First-principles data

## BeZnTe2 (P3m1), -0.75% biaxial strain in the (0001) plane
r²SCAN results
lattice parameter a: 4.118 angstrom
c-axis length: 6.890 angstrom
mass per unit volume: 5.409 g/cc
⟨dNN⟩: 2.501 angstrom
shortest bond length from Te to its first coordination sphere: 2.455 angstrom
maximum distance from Te to its first-shell neighbors: 2.629 angstrom

## Hg6Se4TeS (Cm)
r²SCAN results
lattice parameter a: 22.79 angstrom
unit cell dimension b: 4.389 angstrom
c-axis length: 7.596 angstrom
mass per unit volume: 7.780 g/cc
⟨dNN⟩: 2.644 angstrom
conventional unit cell angle β: 109.4 degrees

## Ti2Sn3S7Se3 (P3m1), +1.5% uniaxial strain along [11-20]
rVV10 results
lattice parameter a: 3.683 angstrom
c-axis length: 29.42 angstrom
mass per unit volume: 4.349 g/cc
maximum distance from S to its first-shell neighbors: 2.625 angstrom
⟨ε⊥⟩: -0.389 %

## GaAl3N4 (C2/m), -2% biaxial strain in the (001) plane
r²SCAN results
lattice parameter a: 9.388 angstrom
unit cell dimension b: 2.830 angstrom
c-axis length: 5.052 angstrom
mass per unit volume: 5.178 g/cc
⟨dNN⟩: 1.992 angstrom
shortest bond length from N to its first coordination sphere: 1.978 angstrom

## Ca3W2N6 (I4/mmm)
GGA-PBEsol results
lattice parameter a: 3.873 angstrom
c-axis length: 19.52 angstrom
mass per unit volume: 6.488 g/cc
⟨dNN⟩: 2.038 angstrom

## MgHg2Zn2Te5 (R3m)
r²SCAN results
lattice parameter a: 4.496 angstrom
c-axis length: 55.36 angstrom
mass per unit volume: 6.140 g/cc
⟨dNN⟩: 2.722 angstrom

## Ti4Co7Ni (P2/m), at 20 GPa
r²SCAN results
lattice parameter a: 4.537 angstrom
unit cell dimension b: 4.547 angstrom
c-axis length: 6.422 angstrom
mass per unit volume: 8.306 g/cc
⟨dNN⟩: 2.392 angstrom
shortest bond length from Ti to its first coordination sphere: 2.650 angstrom

## La2Zn2AsSbO2 (P4mm), +1.6% biaxial strain in the (001) plane
HSE results
lattice parameter a: 4.227 angstrom
c-axis length: 9.247 angstrom
mass per unit volume: 6.403 g/cc
⟨dNN⟩: 2.517 angstrom
shortest bond length from Sb to its first coordination sphere: 2.722 angstrom
maximum distance from Sb to its first-shell neighbors: 2.722 angstrom

## CaZnP (C2/m), +1% uniaxial strain along [010]
HSE results
lattice parameter a: 9.820 angstrom
unit cell dimension b: 4.114 angstrom
c-axis length: 6.504 angstrom
mass per unit volume: 3.511 g/cc
⟨dNN⟩: 2.625 angstrom
shortest bond length from Ca to its first coordination sphere: 2.873 angstrom

## MgZnO2 (Cmmm), at 3 GPa
r²SCAN results
lattice parameter a: 7.687 angstrom
unit cell dimension b: 7.694 angstrom
c-axis length: 3.264 angstrom
mass per unit volume: 4.186 g/cc
⟨dNN⟩: 1.932 angstrom
shortest bond length from Zn to its first coordination sphere: 1.942 angstrom

## SnZr3STe7 (P3m1), -1.2% biaxial strain in the (0001) plane
r²SCAN+rVV10 results
lattice parameter a: 3.929 angstrom
c-axis length: 26.91 angstrom
mass per unit volume: 6.082 g/cc
⟨dNN⟩: 2.848 angstrom
shortest bond length from Sn to its first coordination sphere: 2.904 angstrom
maximum distance from Sn to its first-shell neighbors: 2.905 angstrom

## CeTeCl (P4/nmm)
GGA-PBEsol results
lattice parameter a: 4.406 angstrom
c-axis length: 8.136 angstrom
mass per unit volume: 6.374 g/cc
⟨dNN⟩: 3.039 angstrom

## CsPdO6I (P312)
HSE results
lattice parameter a: 5.134 angstrom
c-axis length: 6.885 angstrom
mass per unit volume: 4.884 g/cc
⟨dNN⟩: 2.028 angstrom

## B2PSb (R3m), +4.5% biaxial strain in the (11-20) plane
r²SCAN results
lattice parameter a: 3.578 angstrom
c-axis length: 17.85 angstrom
mass per unit volume: 4.517 g/cc
⟨dNN⟩: 2.076 angstrom
shortest bond length from P to its first coordination sphere: 1.991 angstrom
maximum distance from P to its first-shell neighbors: 2.209 angstrom

## In3AlAs3Sb (R3m)
r²SCAN results
lattice parameter a: 4.318 angstrom
c-axis length: 42.58 angstrom
mass per unit volume: 5.201 g/cc
⟨dNN⟩: 2.628 angstrom

## BaMg6Al2 (P4/mmm)
r²SCAN results
lattice parameter a: 4.803 angstrom
c-axis length: 9.763 angstrom
mass per unit volume: 2.486 g/cc
⟨dNN⟩: 2.964 angstrom

## Mg3Zn2O5 (R-3m), at 4 GPa
r²SCAN results
lattice parameter a: 2.972 angstrom
c-axis length: 36.28 angstrom
mass per unit volume: 5.091 g/cc
⟨dNN⟩: 2.089 angstrom
shortest bond length from Mg to its first coordination sphere: 2.077 angstrom
maximum distance from Mg to its first-shell neighbors: 2.093 angstrom

## SrSnTe2 (R-3m)
r²SCAN results
lattice parameter a: 4.635 angstrom
c-axis length: 22.90 angstrom
mass per unit volume: 5.394 g/cc
⟨dNN⟩: 3.263 angstrom

## SrRu2GeAs (I4mm)
r²SCAN results
lattice parameter a: 4.255 angstrom
c-axis length: 10.61 angstrom
mass per unit volume: 7.558 g/cc
⟨dNN⟩: 2.608 angstrom
average distance d_avg from Ge to the 4 nearest atoms: 2.429 angstrom

## LiO8 (P-1)
rVV10 results
lattice parameter a: 4.106 angstrom
unit cell dimension b: 4.956 angstrom
c-axis length: 4.978 angstrom
mass per unit volume: 2.422 g/cc
⟨dNN⟩: 1.339 angstrom

## In3Al2N2P3 (R3m)
r²SCAN results
lattice parameter a: 3.791 angstrom
c-axis length: 46.46 angstrom
mass per unit volume: 4.473 g/cc
⟨dNN⟩: 2.215 angstrom
shortest bond length from Al to its first coordination sphere: 1.870 angstrom
maximum distance from Al to its first-shell neighbors: 2.347 angstrom

## In3AlPAs3 (Pmm2), at 1 GPa
HSE results
lattice parameter a: 4.175 angstrom
unit cell dimension b: 4.189 angstrom
c-axis length: 11.83 angstrom
mass per unit volume: 5.035 g/cc
⟨dNN⟩: 2.539 angstrom
shortest bond length from P to its first coordination sphere: 2.421 angstrom

## RuNi3Si8 (Pm-3m)
r²SCAN results
lattice parameter a: 5.443 angstrom
mass per unit volume: 5.169 g/cc
⟨dNN⟩: 2.347 angstrom
shortest bond length from Ru to its first coordination sphere: 2.401 angstrom
maximum distance from Ru to its first-shell neighbors: 2.401 angstrom

## ZrTiGe2O8 (Immm), at 5 GPa
HSE results
lattice parameter a: 5.917 angstrom
unit cell dimension b: 6.376 angstrom
c-axis length: 6.502 angstrom
mass per unit volume: 5.582 g/cc
⟨dNN⟩: 1.907 angstrom
shortest bond length from O to its first coordination sphere: 1.883 angstrom

## ScZn2SbO6 (R3)
r²SCAN results
lattice parameter a: 5.230 angstrom
c-axis length: 14.04 angstrom
mass per unit volume: 5.894 g/cc
⟨dNN⟩: 1.990 angstrom
average distance d_avg from O to the 3 nearest atoms: 2.031 angstrom

## Mg5ZnO6 (P-4m2), at 1.5 GPa
r²SCAN results
lattice parameter a: 5.548 angstrom
c-axis length: 5.539 angstrom
mass per unit volume: 2.755 g/cc
⟨dNN⟩: 1.956 angstrom
shortest bond length from Zn to its first coordination sphere: 1.979 angstrom
maximum distance from Zn to its first-shell neighbors: 1.979 angstrom

## Hf3Al2B4 (R32)
r²SCAN results
lattice parameter a: 5.992 angstrom
c-axis length: 10.77 angstrom
mass per unit volume: 9.414 g/cc
⟨dNN⟩: 2.105 angstrom
shortest bond length from B to its first coordination sphere: 1.784 angstrom
maximum distance from B to its first-shell neighbors: 1.784 angstrom

## RbK2ReO4 (I-4), -1.6% biaxial strain in the (001) plane
HSE results
lattice parameter a: 6.176 angstrom
c-axis length: 8.303 angstrom
mass per unit volume: 4.340 g/cc
⟨dNN⟩: 2.150 angstrom
shortest bond length from Re to its first coordination sphere: 1.806 angstrom
maximum distance from Re to its first-shell neighbors: 1.806 angstrom

## fluorite CdF2, -0.75% uniaxial strain along [111]
r²SCAN results
lattice parameter a: 5.401 angstrom
mass per unit volume: 6.341 g/cc
⟨dNN⟩: 2.327 angstrom
shortest bond length from Cd to its first coordination sphere: 2.327 angstrom
maximum distance from Cd to its first-shell neighbors: 2.343 angstrom
⟨ε⊥⟩: 0.302 %
expt.: unstrained CdF2 (Fm-3m): density 6.33 g/cm³ (298 K); unstrained CdF2 (cF12, Fm-3m): a = 5.39 Å

## In2Ga2PSb3 (Cm), at 3 GPa
r²SCAN results
lattice parameter a: 14.24 angstrom
unit cell dimension b: 4.298 angstrom
c-axis length: 7.446 angstrom
mass per unit volume: 5.665 g/cc
⟨dNN⟩: 2.524 angstrom
shortest bond length from Ga to its first coordination sphere: 2.338 angstrom

## Ag2Al (Cmcm)
GGA-PBEsol results
lattice parameter a: 8.673 angstrom
unit cell dimension b: 4.850 angstrom
c-axis length: 4.583 angstrom
mass per unit volume: 8.363 g/cc
⟨dNN⟩: 2.754 angstrom
average distance d_avg from Ag to the 12 nearest atoms: 2.841 angstrom
expt.: Ag2Al (Mg type (hP2), P63/mmc): density 8.12 g/cm³

## Sc2AsTe (P63/mmc), -2% biaxial strain in the (0001) plane
r²SCAN results
lattice parameter a: 3.897 angstrom
c-axis length: 13.55 angstrom
mass per unit volume: 5.449 g/cc
⟨dNN⟩: 2.752 angstrom
shortest bond length from Te to its first coordination sphere: 2.964 angstrom
maximum distance from Te to its first-shell neighbors: 2.964 angstrom